Calculated properties

Within DFT (LDA), a Sn atom occupying an As lattice site (6-fold site) in As$_{2}$S$_{3}$ [No. 12] (1 in 12) (remark: doubtful: the moment doesn't fit the electron count, so bands are partly filled on this k-mesh) is found to have a net spin moment of the cell of 0.666 μB and a largest spin moment on one atom of 0.142 μB.
A Mo atom occupying a Nb lattice site in PNbS$_{4}$ [No. 82] (1 in 8) was studied in r2SCAN+D3(BJ)-ATM (remark: doubtful), where its net spin moment of the cell equals 1.061 μB.
A neutral Ga-site vacancy in GaNbS$_{2}$Se$_{2}$ [No. 6] (24-atom cell) was studied in DFT-r2SCAN, where its net spin moment of the cell equals 0.998 μB and its largest spin moment on one atom equals 0.215 μB.
Within mBJ, a neutral F-site vacancy in perovskite KMgF$_{3}$ [No. 221] (40-atom cell) is found to have a net spin moment of the cell of 1 μB and a largest spin moment on one atom of 0.033 μB.
Within DFT-PBE, Sn substituting for V in SbVSe4 [P-6m2] (under +2% of biaxial strain in the (0001) plane (on the ordered crystal's own axes), 1 in 4) (remark: doubtful) is found to have a net spin moment of the cell of 3.533 μB.
Within DFT-r2SCAN, a neutral P-site vacancy (next to 1 Al and 3 Ga) in GaAlP$_{2}$ [No. 156] (36-atom cell) (remark: doubtful) is found to have a net spin moment of the cell of 0.500 μB and a largest spin moment on one atom of 0.036 μB.
Fe substituting for Al in AlGa3P4 [P-43m] (1 in 4) was studied in DFT-PBEsol (remark: doubtful: the moment doesn't fit the electron count, so bands are partly filled on this k-mesh), where its net spin moment of the cell equals 3.888 μB and its largest spin moment on one atom equals 2.829 μB.
Within TPSS, a Cl atom occupying an O lattice site (site 1 of 2) in KO [No. 189] (1 in 18) is found to have a net spin moment of the cell of 1 μB and a largest spin moment on one atom of 0.256 μB.
A neutral Be-site vacancy (next to 4 Se) in CdBe$_{4}$SSe$_{4}$ [No. 44] (30-atom cell) was studied in PBE+D3(BJ) (remark: doubtful: the moment doesn't fit the electron count, so bands are partly filled on this k-mesh), where its net spin moment of the cell equals 0.522 μB and its largest spin moment on one atom equals 0.115 μB.
A N atom occupying an O lattice site (site 1 of 9) in rhombohedral alite (Ca$_{3}$SiO$_{5}$) (1 in 15) was studied in PBE+D3(BJ), where its net spin moment of the cell equals 1 μB and its largest spin moment on one atom equals 0.583 μB.
Within DFT-r2SCAN, a B atom occupying a Be lattice site in NaBeAs [No. 194] (1 in 8) is found to have a net spin moment of the cell of 1 μB and a largest spin moment on one atom of 0.264 μB.
Within AM05, a Nb atom occupying a W lattice site (6-fold site) in CdZnW$_{2}$O$_{8}$ [No. 3] (1 in 4) (remark: doubtful: the moment doesn't fit the electron count, so bands are partly filled on this k-mesh) is found to have a net spin moment of the cell of 0.794 μB and a largest spin moment on one atom of 0.086 μB.
A neutral Te vacancy (next to 3 Bi, 2 Sb and 1 Sc) in a sheet of Bi2ScSbSe2Te4 (20-atom cell) was studied in DFT-PBE (remark: doubtful), where its net spin moment of the cell equals 0.220 μB and its largest spin moment on one atom equals 0.042 μB.
A neutral I vacancy (next to 3 Cd) in PbCdI4 [R-3m] (24-atom cell) was studied in PBE+D3 (remark: doubtful), where its net spin moment of the cell equals 0.000 μB and its largest spin moment on one atom equals 0.000 μB.
Within DFT-PBEsol, As replacing S in rhombohedral RbLaS2 [R-3m] (1 in every 14 substituted) is found to have a net spin moment of the cell of 1 μB and a largest spin moment on one atom of 0.442 μB.
Within DFT-HSE06, In substituting for Zn (next to 1 S and 3 Se) in Zn2SSe [P3m1] (1 in 18) (remark: doubtful) is found to have a net spin moment of the cell of 1 μB.